DFT (LDA) gives tetragonal BiOCl a harmonic average of the effective mass of holes over crystal directions of 1.052 m_0. PBEsol+D3 gives Te substituting for P (site 3 of 3) in Al3NP2 (P-4m2) (1 in 16) a computed HOMO-LUMO gap of 0.000 eV. MACE-MPA-0 (machine-learned potential) gives a neutral O vacancy (5-fold site) in Li3BiO4 (P2/c) (32-atom cell, from the pure elements) a formation energy E_f of 1.96 eV. DFT-PBEsol gives MgZn3Cd2S2Se4 (Cm, no. 8) a ΔEf of -0.75 eV/atom. MS-PBEl gives Ir3RhIn4 (I4/mmm, no. 139) a N(E) within ~0.4 eV of EF of 0.477 states/eV per atom. HISS+SOC predicts that bromine replacing iodine (BrI) in a sheet of ThNI (12.5% Br substitution) has an EA of 2.47 eV. HSE12s predicts that tistarite (Ti2O3) has a N(E) within ~0.4 eV of EF of 0.001 states/eV per atom. DFT (r2SCAN) predicts that nitrogen replacing boron (NB) in Mg2TiIr5B2 (P4/mbm, no. 127) (substituted fraction x = 1/8) has a length of lattice vector a of 9.473 Å, a unit cell dimension c of 2.939 Å, a ⟨dNN⟩ (dopant site, 6-fold coordination) of 2.170 Å and a change in average atomic volume of 0.058 %.